DFT results

DFT-LDA predicts that MgCu2GeSe4 (I-4) has a ΔHf of -0.46 eV atom⁻¹.
MS-B86bl predicts that Sc2SbO2 (I4/mmm) has a ΔHf of -2.53 eV atom⁻¹.
r²SCAN+rVV10 predicts that V2Ta4Ge5 (Ibam) (remark: doubtful: it includes the strain energy of another functional's geometry) has a ΔHf of -0.38 eV atom⁻¹.
rev-vdW-DF2 gives ZrGeSeTe3 (Cmc2_1) a ΔHf of -0.61 eV atom⁻¹.
HSE06 hybrid DFT gives CaIn2GeCl6 (R3) a ΔHf of -1.31 eV atom⁻¹.
BEEF-vdW gives PdIr4Sc5 (P4/mmm) (remark: doubtful: it includes the strain energy of another functional's geometry) a ΔHf of -1.02 eV atom⁻¹.
HSE06 hybrid DFT gives BeCu2GeSe4 (I-4) a ΔHf of -0.52 eV atom⁻¹.
PET-OMat-S (machine-learned potential) gives CoCd4 (Ibam) a ΔHf of 0.14 eV atom⁻¹.